Calculated properties

At the r2SCAN + spin-orbit coupling level, C<sub>17</sub>H<sub>19</sub>ClN<sub>2</sub>S (Pc, #7) shows a valence-band spin splitting of 1 meV and a CB spin splitting of 0.00 meV.

According to r2SCAN + spin-orbit coupling, RhAsP (P21/c) has a valence-band spin splitting of 0.00 meV, a coefficient α of the SOC-induced valence-band spin splitting of 0.00 eV Å, a CB spin splitting of 0.00 meV and a conduction-band spin-splitting constant α of 0.00 eV Å.

According to r2SCAN + spin-orbit coupling, YNbON<sub>2</sub> (Pmc2<sub>1</sub>, #26) has a valence-band spin splitting of 0.00 meV and a CB spin splitting of 40 meV.

According to r2SCAN + spin-orbit coupling, monoclinic K2CeCdO4 (potassium cerium cadmium oxide) (P2/m) has a valence-band spin splitting of 0.00 meV, a coefficient α of the SOC-induced valence-band spin splitting of 0.00 eV Å, a CB spin splitting of 0.00 meV and a conduction-band spin-splitting constant α of 0.00 eV Å.

At the r2SCAN + spin-orbit coupling level, RbCdSbF<sub>6</sub> (P3, #143) shows a valence-band spin splitting of 2 meV, a CB spin splitting of 21 meV and a conduction-band spin-splitting constant α of 0.22 eV Å.

According to r2SCAN + spin-orbit coupling, AcRh(BO3)2 (R-3) has a valence-band spin splitting of 0.00 meV, a coefficient α of the SOC-induced valence-band spin splitting of 0.00 eV Å, a CB spin splitting of 0.00 meV and a conduction-band spin-splitting constant α of 0.00 eV Å.

At the r2SCAN + spin-orbit coupling level, rhombohedral cadmium uranate shows a valence-band spin splitting of 0.00 meV, a coefficient α of the SOC-induced valence-band spin splitting of 0.00 eV Å, a CB spin splitting of 0.00 meV and a conduction-band spin-splitting constant α of 0.00 eV Å.

According to r2SCAN + spin-orbit coupling, C<sub>6</sub>H<sub>9</sub>BBr<sub>3</sub>P (P2<sub>1</sub>/c, #14) has a valence-band spin splitting of 0.00 meV, a coefficient α of the SOC-induced valence-band spin splitting of 0.00 eV Å, a CB spin splitting of 0.00 meV and a conduction-band spin-splitting constant α of 0.00 eV Å.

At the r2SCAN + spin-orbit coupling level, CaAsO<sub>2</sub>Br (P2<sub>1</sub>/m, #11) shows a valence-band spin splitting of 0.00 meV, a coefficient α of the SOC-induced valence-band spin splitting of 0.00 eV Å, a CB spin splitting of 0.00 meV and a conduction-band spin-splitting constant α of 0.00 eV Å.

At the r2SCAN + spin-orbit coupling level, Sn<sub>2</sub>SiSe<sub>4</sub> (Cm, #8) shows a valence-band spin splitting of 0.00 meV, a coefficient α of the SOC-induced valence-band spin splitting of 0.20 eV Å, a CB spin splitting of 120 meV and a conduction-band spin-splitting constant α of 0.87 eV Å.

At the r2SCAN + spin-orbit coupling level, Sr(ClO<sub>4</sub>)<sub>2</sub>·9H<sub>2</sub>O (Cmcm, #63) shows a valence-band spin splitting of 0.00 meV, a coefficient α of the SOC-induced valence-band spin splitting of 0.00 eV Å, a CB spin splitting of 0.00 meV and a conduction-band spin-splitting constant α of 0.00 eV Å.

According to r2SCAN + spin-orbit coupling, GaIF (P-1, #2) has a valence-band spin splitting of 0.00 meV, a coefficient α of the SOC-induced valence-band spin splitting of 0.00 eV Å, a CB spin splitting of 0.00 meV and a conduction-band spin-splitting constant α of 0.00 eV Å.

According to r2SCAN + spin-orbit coupling, Tl2TiI2Cl4 (I4/mmm) has a valence-band spin splitting of 0.00 meV, a coefficient α of the SOC-induced valence-band spin splitting of 0.00 eV Å, a CB spin splitting of 0.00 meV and a conduction-band spin-splitting constant α of 0.00 eV Å.

According to r2SCAN + spin-orbit coupling, Tl<sub>2</sub>InSbCl<sub>6</sub> (R3, #146) has a valence-band spin splitting of 11 meV, a coefficient α of the SOC-induced valence-band spin splitting of 0.17 eV Å and a CB spin splitting of 33 meV.

According to r2SCAN + spin-orbit coupling, CsCdAsO<sub>4</sub> (P2<sub>1</sub>/m, #11) has a valence-band spin splitting of 0.00 meV, a coefficient α of the SOC-induced valence-band spin splitting of 0.00 eV Å, a CB spin splitting of 0.00 meV and a conduction-band spin-splitting constant α of 0.00 eV Å.

According to r2SCAN + spin-orbit coupling, AgZrF5 (Immm) has a valence-band spin splitting of 0.00 meV, a coefficient α of the SOC-induced valence-band spin splitting of 0.00 eV Å, a CB spin splitting of 0.00 meV and a conduction-band spin-splitting constant α of 0.00 eV Å.